DFT results

## gaseous InH3, name: indium trihydride
CCSD(T)//ωB97X-D3(BJ) results
remark: not checked against measurements
vertical ionization potential: 10.62 eV
adiabatic ionization energy (AIE) with the cation as a loose complex of fragments: 9.62 eV
EA_v: 0.35 eV
adiabatic electron affinity EA_ad: 0.56 eV
vertical detachment energy (VDE) of the anion: 1.12 eV

## an SnS-type monolayer of GeS, at +2% biaxial strain, relaxed from a polar start
DFT (LDA) results
remark: not checked against measurements
2D stress in the armchair direction (tensile positive): 1.05 N/m
σ$_{zigzag}$ (2D, tension positive): 1.60 N/m

## reaction Ru(MeCp)* + H* → Ru* + MeCpH* on Ru(0001), MeCpH: 1-methylcyclopentadiene
harmonic transition-state theory on optB88-vdW//rev-vdW-DF2 results
remark: the same calculation in rev-vdW-DF2 missed its lab check on barriers; the path may rise further; only an estimate, as no saddle converged
log10 of the site-normalized forward rate constant in s⁻¹ at unit coverages, 200 °C: -4.5
log10 of the site-normalized forward rate constant in s⁻¹ at unit coverages, 300 °C: -1.8
log10 of the site-normalized forward rate constant in s⁻¹ at unit coverages, 400 °C: 0.0
base-10 logarithm of the per-site reverse rate constant in s⁻¹ at 300 °C and unit coverages: 6.6

## amorphous InGaZnO4 with 6.9 OH per nm², C atom (bonded to 3 F and C; one of 2 alike) of intact adsorbed hexafluoroacetylacetone (enol), coverage 0.86 per nm²
HSE06 ΔSCF on r²SCAN+rVV10 geometries results
remark: not checked against measurements; one small patch, and a learned potential made the glass; the surface is metastable, as it has a lower form; at best metastable, as a reacted form is lower; a bond of the surface opens
chemical shift of the carbon 1s binding energy relative to carbon bound to 3 F and C in Hhfac vapour, with its heavy neighbours 1.32, 1.34, 1.35 and 1.54 Å away: -1.50 eV

## bare, unpassivated (110) RuAl, Cl atom (in Cl2Si; bonded to Si, and to Ru of the surface) of reacted SiCl4 (split into Cl2Si (on Ru) and 2 × Cl (on Al and Ru)), adsorbed at an areal density of 1.00/nm²
RPBE ΔSCF on r²SCAN+rVV10 geometries results
remark: not checked against measurements; other products may be lower
BE(Cl 2p3/2) + Φ(adsorbate-free surface) − BE(Cl 2p3/2, Cl bonded to Si in SiCl$_4$ gas): -2.75 eV

## Zr + Xe system (two neutral atoms in free space), state: lowest found, energy reference: free atoms
scalar-relativistic CCSD(T) results
remark: not checked against measurements
interatomic potential energy U(r) at r = 2.4 Å: 1.890 eV
interatomic potential energy U(r) at r = 2.6 Å: 0.921 eV
interatomic potential energy U(r) at r = 2.8 Å: 0.488 eV
interatomic potential energy U(r) at r = 3 Å: 0.298 eV
interatomic potential energy U(r) at r = 3.25 Å: 0.191 eV

## a-InGaZnO (In:Ga:Zn = 1:4:1), Ga atom (bonded to 4 O; 1.72 Å from the defect) at an O vacancy (charge +2; the missing O was bonded to 1 In and 2 Ga; nearest metals Ga at 1.7 Å, Ga at 2.1 Å, In at 2.8 Å, Zn at 3.0 Å and Ga at 3.4 Å)
DFT-r2SCAN results
remark: not checked against measurements; a learned potential made the glass; without the cell's charged background, about 0.2 eV higher per unit of positive charge; with the core hole its sign may differ
Ga 1s binding energy shift in the initial-state approximation, relative to the Ga mean in the pristine film: 0.16 eV
defect-induced initial-state shift in the Ga 1s binding energy of the same atom: -0.04 eV

## a-InGaZnO (In:Ga:Zn = 4:2:3), O atom (bonded to 1 In, 1 Ga and 2 Zn; 3.92 Å from the defect) at interstitial H (charge -1; as H on metal; nearest metals In at 1.9 Å, Ga at 2.0 Å, Ga at 2.1 Å, Ga at 2.8 Å and Zn at 3.4 Å)
DFT-r2SCAN results
remark: such values missed their lab check; a learned potential made the glass; usually not the lowest form at this charge
NQCC C_Q for ¹⁷O: -2.03 MHz
asymmetry parameter of the nuclear quadrupole interaction: 0.63

## the gas-phase ion-pair formation e⁻ + CClBrI2 → CBrI2⁺ + Cl⁻ + e⁻
ωB97M-V//ωB97X-D3(BJ) results
remark: not checked against measurements
0 K thermochemical threshold energy: 6.90 eV

## TiN(111) with a full O layer on the sites of the next N layer and one third of the O terminated by H, versus amorphous SiO$_2$ (4.1 OH/nm²), initial uptake of HfCl4 after the inhibitor bis(dimethylamino)dimethylsilane (100 Pa; a full layer wherever it stays), precursor partial pressure 10 Pa
transition-state theory on optB88-vdW//r²SCAN+rVV10 (no better than guessing on published processes) results
remark: r2SCAN+rVV10 missed its lab check on sticking probabilities; first steps on ideal surfaces, not a film's selectivity; one patch of a glass that a learned potential made; the slab has a lower form; this approach missed its lab check on selectivity; uptake on SiO2 is rough; uptake on oxidised TiN is rough
log₁₀ of the uptake selectivity ratio, oxidized TiN over SiO$_2$, at 150 °C: 0.0
log₁₀ of the uptake selectivity ratio, oxidized TiN over SiO$_2$, at 250 °C: 0.4
log₁₀ of the uptake selectivity ratio, oxidized TiN over SiO$_2$, at 350 °C: 0.9

## δ-ZnCl2(100), reaction Zn* + CH3CN(g) → Zn(CH3CN)* at a top Zn atom (originally bonded to 4 Cl), 1.82 nm² cell
RPBE//r²SCAN+rVV10 results
remark: not checked against measurements
energy of reaction for ligand uptake: 0.08 eV

## B$_2$CLaRh$_2$ in I4/mmm, No. 139, at the r2SCAN equilibrium geometry
PBEsol + Boltzmann transport with a constant relaxation time results
remark: the same calculation in r2SCAN missed its lab check on Hall coefficients for a constant mean free path
ordinary Hall coefficient for B ∥ a and ω$_{cτ}$ ≪ 1 at 295 K (R$_H$ < 0 for electrons): 0.807 ×10⁻¹⁰ m³/C
R$_H$ (ordinary, B → 0, B ∥ c, T = 295 K, negative if electron-like): 1.36 ×10⁻¹⁰ m³/C
orientationally averaged weak-field ordinary Hall coefficient at 295 K: 0.993 ×10⁻¹⁰ m³/C

## clean Si(001)-(2×1) surface, ε$_{xx}$ = ε$_{yy}$ = −1.5%, reaction SiH3CH3(g) → SiH2CH3* + H* (dissociative adsorption) at the two atoms of one dimer (bare Si and bare Si), 2.29 nm² surface cell
transition-state theory on r²SCAN+rVV10 results
remark: this method missed its lab check on barriers
log10 of the number of barrier crossings per second per free site from the gas at 1 Torr, 400 °C: 3.5
log10 of the number of barrier crossings per second per free site from the gas at 1 Torr, 600 °C: 3.1
log10 of the number of barrier crossings per second per free site from the gas at 1 Torr, 800 °C: 3.0
log10 of the number of barrier crossings per second per free site from the gas at 1 Torr, 1000 °C: 2.9
base-10 logarithm of the rate constant (s⁻¹) at 400 °C, with the adsorbed state as the initial state: 10.0
base-10 logarithm of the rate constant (s⁻¹) at 600 °C, with the adsorbed state as the initial state: 10.4

## gas-phase oxidative addition Rh(C2H4)Cp + H2 → RhH2(C2H4)Cp
ωB97X-D3(BJ) results
distance between the formerly bonded H atoms in the product: 1.71 Å
Mayer bond order of the broken H–H bond in the product: 0.07
distance between the newly bonded Rh and H atoms in the product: 1.54 Å
product Mayer bond order for the newly created Rh–H bond: 0.84
q(Rh) (Hirshfeld, product): 0.30 e

## O-terminated TiN(111) (1 ML of O on the sites of the next N layer, with H on one third of the O atoms), O atom (bonded to Ru) of intact adsorbed RuO4, adsorbed at an areal density of 1.08/nm²
r²SCAN ΔSCF on r²SCAN+rVV10 geometries results
remark: its lab check passed, but had no case like this; an idealized termination; partly dissociated, with a bond stretched by over 18%; a bond of the surface opens; a charge-transfer final state, so the main line may lie higher
binding energy of the O 1s photoemission line (zero at the Fermi level, calibrated using one measured line): 530.20 eV

## gas-phase reaction BH2OCH(CH2N(CH3)2)(CH3) → CH3CHCHN(CH3)CH3 + BH2OH
ωB97M-V//PBE0-D3(BJ) results
remark: not checked against measurements
reaction enthalpy at 298 K: 87.4 kJ mol⁻¹